DFT results

| formula | system | functional | Nb–O(ligand carboxyl) bond distance (mean) [Å] | average Nb–O(oxo) bond length [Å] | mean Nb–O(hydroxido) bond length [Å] | d_avg(Nb–OH₂) [Å] | number of hydrogen bonds accepted from the solute by outer-shell water molecules | number of hydrogen bonds accepted from outer-sphere water molecules |
|---|---|---|---|---|---|---|---|---|
| aqueous [NbO(C2H3O2)(OH)2(H2O)] | octahedral, singlet, ligand bound by 2 carboxyl O; ligand, in any protonation state: acetate | B3LYP-D4/C-PCM with 12 explicit outer waters | 2.237 | 1.750 | 1.902 | 2.382 | 4 | 6 |